Calculated properties

r2SCAN run on TaNb2N3 (space group Immm), at 4 GPa finished: density of states within about 0.2 eV of the Fermi energy = 0.436 states/eV per atom
rVV10 run on cubic palladium diselenide (PdSe2) (space group Pa-3, #205), biaxially strained by +4.5% in the (001) plane, cell otherwise fixed finished: average nearest-neighbour interatomic distance = 2.532 Å, minimum first-shell coordination distance d_min of Se = 2.468 Å, longest Se bond length in the first coordination shell = 2.787 Å